## BaCaMn2O6 (P-6m2)
PET-OMat-S (machine-learned potential) results
remark: without LO-TO splitting
ω_max(Γ): 659 cm^-1